Simulation summary

TaTiWMo (F-43m) was studied in mBEEF, where its V/N equals 15.8 A^3/atom.
InGeTe2 (R-3m) (+3% biaxial strain in the (0001) plane, other dimensions held) was studied in DFT (PBEsol), where its computed electronic band gap equals 0.00 eV.
Within r2SCAN meta-GGA, La4Se3O4 (Amm2) (-0.8% isotropic strain within the (010) plane) (remark: doubtful: the k-mesh, or the interpolation on it, may be too coarse) is found to have a static relative permittivity of 28.7.
Within HSE06 hybrid DFT, ordered GeS0.5Se1.5 (P-1) (with the lattice vectors of Hf2SSe3) is found to have a computed smallest valence-to-conduction band gap at the same k-point of 0.671 eV.